{"formula": "Cu2Pd5", "sg": "C2/m", "case": "(100) facet, 10.9 Å film", "xc": "LDA", "work function φ [eV]": 5.2}
{"formula": "In2Te5", "sg": "I4/m", "xc": "GGA-PBEsol", "bulk modulus B [GPa]": 20}
{"formula": "α-MgH2", "sg": "P42/mnm", "case": "(100) surface, 20.1 Å film", "xc": "HSE", "ionization potential [eV]": 6.8}
{"formula": "Au2Ni3", "sg": "R-3m", "xc": "GGA-PBEsol", "DOS near EF (about ±0.2 eV) [states/eV per atom]": 1.352, "DOS spin polarization near EF [%]": -70.94, "largest local magnetic moment (spin contribution) [μB]": 0.643}
{"formula": "InGaAsSb", "sg": "R3m", "xc": "LDA", "DOS near EF (about ±0.4 eV) [states/eV per atom]": 0.131}
{"formula": "Ba4KOSb3", "sg": "I4/mcm", "xc": "GGA-PBE", "theoretical largest eigenvalue gap in the neighborhood of the Fermi level [eV]": 1.048, "theoretical energy gap between occupied and unoccupied states [eV]": 1.048}
{"formula": "GaInN3Sc", "sg": "P3m1", "case": "Zn replacing Ga, 1 in 4", "xc": "GGA-PBE", "substitution energy E_sub [eV]": 2.1}
{"formula": "Ga2AlP3", "sg": "P3m1", "case": "Sn substituting for Ga (site 1 of 2), 1 in 8", "xc": "GGA-PBEsol", "substitution energy E_sub [eV]": 1.7}
{"formula": "GeHf3O8", "sg": "P-43m", "case": "Zr replacing Hf, 1 in 6", "xc": "GGA-PBE", "length of lattice vector a [angstrom]": 5.067, "mean dopant–neighbour distance over the 8 closest atoms [angstrom]": 2.233, "relative change in volume per atom [%]": 0.404}
{"formula": "rock-salt BaS", "case": "(110) facet, 15.7 Å film", "experiment": "bulk BaS (NaCl structure, Fm-3m): smallest direct gap 3.94 eV (2 K, at X)", "xc": "revPBE+D3", "theoretical smallest valence-to-conduction band gap at the same k-point [eV]": 1.948}
{"formula": "GeSi2Sn", "sg": "R3m", "xc": "GFN1-xTB (tight binding)", "E_mix (ref. SnSi3 and SnGe3, both R3m) [meV/atom]": -30.42}
{"formula": "Ni6AuCu2Sn3", "sg": "P-3m1", "xc": "GGA-PBE", "DOS near EF (about ±0.4 eV) [states/eV per atom]": 0.533}